Simulation summary

When intermetallic V₄Mo₃Cu (P4/mmm) is calculated with r2SCAN, the calculated density is 8.246 g cm⁻³, the ⟨dNN⟩ is 2.621 Å, the a is 3.078 Å, the cell parameter along the c axis is 11.80 Å and the average distance from the Cu site to its 14 nearest neighbors is 2.770 Å.
We ran PBEsol on intermetallic Ta₄FeIr₃ (I4/mmm) and found that its calculated density is 18.49 g cm⁻³, its ⟨dNN⟩ is 2.725 Å, its a is 4.048 Å, its cell parameter along the c axis is 14.87 Å and its average distance from the Ta site to its 14 nearest neighbors is 2.919 Å.
When intermetallic Ti₂Co₃Al (R3̄m) is calculated with PBEsol, the calculated density is 6.687 g cm⁻³, the ⟨dNN⟩ is 2.459 Å, the a is 4.793 Å, the cell parameter along the c axis is 11.22 Å and the average distance from the Al site to its 6 nearest neighbors is 2.326 Å.
We ran r2SCAN on the zinc copper tin oxide ZnCuSn₂O₆ (R3) and found that its calculated density is 6.829 g cm⁻³, its ⟨dNN⟩ is 2.024 Å, its a is 5.267 Å, its cell parameter along the c axis is 14.04 Å and its average distance from the Cu site to its 3 nearest neighbors is 2.032 Å.
When intermetallic V₃Re₅ (P4/mmm) is calculated with r2SCAN, the calculated density is 16.01 g cm⁻³, the ⟨dNN⟩ is 2.614 Å, the a is 3.037 Å, the cell parameter along the c axis is 12.19 Å and the average distance from the Re site to its 8 nearest neighbors is 2.645 Å.
We ran r2SCAN on intermetallic AgCu₃Bi₃ (I4mm) and found that its calculated density is 10.39 g cm⁻³, its ⟨dNN⟩ is 2.750 Å, its a is 3.439 Å, its cell parameter along the c axis is 25.01 Å and its average distance from the Bi site to its first coordination shell is 3.384 Å.
When intermetallic Au₇Ni (I4/mmm) is calculated with r2SCAN, the calculated density is 17.90 g cm⁻³, the ⟨dNN⟩ is 2.816 Å, the a is 4.086 Å, the cell parameter along the c axis is 15.98 Å and the average distance from the Ni site to its 12 nearest neighbors is 2.824 Å.
We ran r2SCAN on ordered Sr₁.₅Ca₁.₅Zn (P2/m) and found that its calculated density is 2.839 g cm⁻³, its ⟨dNN⟩ is 3.375 Å, its a is 10.08 Å, its unit-cell parameter b is 5.450 Å, its cell parameter along the c axis is 10.94 Å and its conventional unit-cell parameter β is 90.03 deg.